HfZr3Sb2P2 (space group P3m1) (-0.5% biaxial strain in the (10-10) plane) was studied in HSE06, where its calculated band gap equals 0.00 eV. Within HSE06, CrB-type manganese monoboride (+3% biaxial strain in (001), no Poisson relaxation) is found to have a calculated band gap of 0.00 eV. In the lab, unstrained MnB (Pnma) shows a band gap of 0 eV (a metal, no gap). Ta4Nb5 (space group P-3m1) was studied in N12-SX, where its calculated band gap equals 0.00 eV. CdMg2ZnS4 (space group P3m1) was studied in HSE06, where its calculated band gap equals 3.03 eV. LaFe2Si (space group P63/mmc) was studied in r2SCAN+SOC, where its calculated band gap equals 0.00 eV. FeRuPt4Ni4 (space group P4mm) (biaxial ε∥ = -0.75%, (110) plane) was studied in PBEsol+DMFT, where its calculated band gap equals 0.00 eV. CaPbHgO2Cl2 (space group Cm) was studied in HSE06, where its calculated band gap equals 3.93 eV. Within M11, PbSnMgTe3 (space group C2/c) (C2 order with 71% unlike pairs) (remark: doubtful: a label or description may not fit the structure that was computed) is found to have a calculated band gap of 4.74 eV.